Simulation summary

[PBEsol] Ag5F4Br (I4/m) (remark: without LO-TO splitting): top zone-centre optical mode = 263 cm-1
[vdW-DF3-opt2] HfTaTe2Se2 (P2/m, No. 10): theoretical band-gap energy = 0.00 eV
[MACE-MPA-0 (machine-learned potential)] PdPtAg2O4 (P2/m): isotropic shear modulus μ (Hill approximation) = 26.16 GPa, aggregate Young's modulus Y (VRH) = 71.13 GPa, maximum phonon frequency at Γ (simulation cell) = 465.8 cm-1, energy of mixing ΔE_mix (reference states: PdAgO2 and PtAgO2, both in space group P2/m) = 4.520 meV/atom, ν_VRH = 0.360, polycrystalline longitudinal sound velocity = 3.737 km/s
[r2SCAN] Np2Pd2In (P4/mbm, No. 127), (100) surface plane, film 3.8 angstroms in thickness (remark: not the ground state): magnetization M = 1.77 μB/atom